DFT results

- Sn2SSe2Te (Pm, No. 6), atomically thin sheet, 2 layers thick: r²SCAN+D3(BJ) average nearest-neighbor distance 2.684 angstrom, thickness excluding van der Waals radii 9.787 angstrom, average layer-to-layer distance 6.386 angstrom
- Pt2GeCO2 (Pc), (010) surface, 5.4 Å film: DFT-PBEsol average nearest-neighbor distance 1.676 angstrom, slab thickness d between the centres of the outermost atoms 6.220 angstrom, minimum interatomic distance 1.187 angstrom
- HfSiO4 (F-43m), (110) surface, 8.7 Å film: DFT-PBEsol average nearest-neighbor distance 1.669 angstrom, slab thickness d between the centres of the outermost atoms 8.676 angstrom, minimum interatomic distance 1.544 angstrom
- MgBC(11-20) (P-6m2, No. 187), 5.7 Å slab: DFT-PBEsol average nearest-neighbor distance 1.842 angstrom, slab thickness d between the centres of the outermost atoms 5.389 angstrom, minimum interatomic distance 1.526 angstrom
- Cu2S (P43212), (001) surface, 5.2 Å film: DFT-r2SCAN average nearest-neighbor distance 2.174 angstrom, slab thickness d between the centres of the outermost atoms 3.804 angstrom, minimum interatomic distance 2.112 angstrom
- ZnLa2P2Te (P-6m2), (11-20) surface, 4.6 Å film: DFT-PBE average nearest-neighbor distance 2.553 angstrom, slab thickness d between the centres of the outermost atoms 2.750 angstrom, minimum interatomic distance 2.209 angstrom
- ordered Cd0.5Hg0.5S(11-20) (R3m, No. 160), 6.3 Å slab: DFT-PBE average nearest-neighbor distance 2.504 angstrom, slab thickness d between the centres of the outermost atoms 4.513 angstrom, minimum interatomic distance 2.469 angstrom
- SnGeBi4Se8 (Cm, No. 8), atomically thin sheet, 2 layers thick: r²SCAN+D3(BJ) average nearest-neighbor distance 2.817 angstrom, thickness excluding van der Waals radii 24.31 angstrom, average layer-to-layer distance 13.54 angstrom